{"compound": "Cu substituting for Al at the Σ3 (111)[1-10] symmetric tilt grain boundary in CsCl-type IrAl", "system": "one solute atom per 0.62 nm²", "method": "PBEsol", "remark": "not checked against measurements", "segregation energy from a substitutional site in bulk IrAl (negative if bound) (most stable site) [eV]": 0.79}